C$_{6}$Si$_{5}$Zr in R3, rhombohedral, neutral Si-on-C antisite defect (site 2 of 4), 24 atoms per supercell
functional: PBE
average outward breathing displacement of the defect's nearest neighbours: 0.275 Å
maximum host-atom displacement Δr$_{max}$: 0.322 Å

Sn2GeSiO8 in Cmm2, neutral Si-on-Sn antisite (site 2 of 2), 24-atom cell
functional: PBE
average outward breathing displacement of the defect's nearest neighbours: -0.175 Å
maximum host-atom displacement Δr$_{max}$: 0.218 Å

IrCoSi2 in P21, neutral Si-on-Co antisite, 32-atom cell
functional: PBE
average outward breathing displacement of the defect's nearest neighbours: 0.037 Å
maximum host-atom displacement Δr$_{max}$: 0.318 Å

ordered Ge$_{1.5}$Si$_{1.5}$N$_{4}$ in R-3m, rhombohedral, neutral missing Ge atom (6-fold site), 28 atoms per supercell
functional: PBEsol
average outward breathing displacement of the defect's nearest neighbours: 0.066 Å
maximum host-atom displacement Δr$_{max}$: 0.067 Å

AlO$_{3}$Sc in R3c, rhombohedral, neutral missing Sc atom, 40 atoms per supercell
functional: PBEsol
average outward breathing displacement of the defect's nearest neighbours: 0.179 Å
maximum host-atom displacement Δr$_{max}$: 0.211 Å

ordered MgS$_{0.5}$Te$_{0.5}$ in P3m1, trigonal, neutral missing Mg atom (next to 1 S and 3 Te), 36 atoms per supercell
functional: r²SCAN
average outward breathing displacement of the defect's nearest neighbours: -0.216 Å
maximum host-atom displacement Δr$_{max}$: 0.323 Å

HfN$_{3}$TiZr in I4mm, tetragonal, neutral missing Zr atom, 30 atoms per supercell
functional: PBE
average outward breathing displacement of the defect's nearest neighbours: 0.074 Å
maximum host-atom displacement Δr$_{max}$: 0.144 Å

Al$_{3}$Ga$_{3}$In$_{2}$N$_{8}$ in Pm, monoclinic, neutral Al-on-Ga antisite defect (site 1 of 3), 32 atoms per supercell
functional: PBEsol
average outward breathing displacement of the defect's nearest neighbours: -0.044 Å
maximum host-atom displacement Δr$_{max}$: 0.048 Å

Bi2ZrWO8 in C2, neutral W-on-Bi antisite (site 2 of 2), 24-atom cell
functional: PBEsol
average outward breathing displacement of the defect's nearest neighbours: -0.255 Å
maximum host-atom displacement Δr$_{max}$: 0.512 Å

pyrite PdSe$_{2}$, neutral missing Se atom, 24 atoms per supercell
functional: PBEsol
average outward breathing displacement of the defect's nearest neighbours: -0.004 Å
maximum host-atom displacement Δr$_{max}$: 0.210 Å

Si6C5Ge in R3, neutral Si vacancy (site 1 of 4), 24-atom cell
functional: PBEsol
average outward breathing displacement of the defect's nearest neighbours: 0.617 Å
maximum host-atom displacement Δr$_{max}$: 0.696 Å

ordered TiSi$_{0.5}$Ge$_{0.5}$ in C2/m, monoclinic, neutral missing Ti atom, 28 atoms per supercell
functional: r²SCAN
remark: doubtful: the cell's symmetry or starting geometry may have kept it from a lower structure
average outward breathing displacement of the defect's nearest neighbours: -0.010 Å
maximum host-atom displacement Δr$_{max}$: 0.150 Å

Ge$_{2}$Si$_{2}$VW in Amm2, orthorhombic, neutral vanadium-on-W antisite defect, 36 atoms per supercell
functional: r²SCAN
average outward breathing displacement of the defect's nearest neighbours: -0.029 Å
maximum host-atom displacement Δr$_{max}$: 0.041 Å

Sc2AlGaN4 in P4/mmm, neutral N vacancy (next to 1 Al, 1 Ga and 4 Sc), 32-atom cell
functional: PBE
average outward breathing displacement of the defect's nearest neighbours: 0.018 Å
maximum host-atom displacement Δr$_{max}$: 0.286 Å

Si in I4$_{1}$/amd, tetragonal, neutral Si vacancy, +1% biaxial strain in the (001) plane, 32-atom supercell
functional: PBE
average outward breathing displacement of the defect's nearest neighbours: -0.076 Å
maximum host-atom displacement Δr$_{max}$: 0.089 Å

ZrTi2C3 in P-3m1, neutral C vacancy (next to 6 Ti), 24-atom cell
functional: r²SCAN
average outward breathing displacement of the defect's nearest neighbours: 0.087 Å
maximum host-atom displacement Δr$_{max}$: 0.087 Å